First-principles data

According to transition-state theory on rev-vdW-DF2//r2SCAN+rVV10 (no better than guessing on published processes), the initial uptake of MoO2Cl2 after the inhibitor ethanol (100 Pa; a layer with a one-molecule gap in each cell wherever it stays) on Mo(110) (bare) versus the hydroxylated monoclinic ZrO2(-111) surface (4.5 bridging OH groups per nm²) (partial pressure of the precursor: 10 Pa) (remark: this method missed its lab check on sticking probabilities; first steps on ideal surfaces, not a film's selectivity; this approach missed its lab check on selectivity; uptake on Mo(110) is rough) has a base-10 logarithm of the uptake rate on Mo(110) relative to ZrO2 at 250 °C of 0.0.